{"compound": "the gas-phase ligand exchange ReF6 + TiCl4 → ReClF5 + TiCl3F", "method": "ωB97X-D3(BJ)", "Re-F distance (reacting bond in the first reactant) [Å]": 1.82, "Re-F Mayer bond order (reacting bond in the first reactant)": 1.07, "Hirshfeld charge on the Re in the first reactant [e]": 0.92, "Ti-Cl distance (reacting bond in the second reactant) [Å]": 2.16, "Ti-Cl Mayer bond order (reacting bond in the second reactant)": 1.20, "Hirshfeld charge on the Ti in the second reactant [e]": 0.42}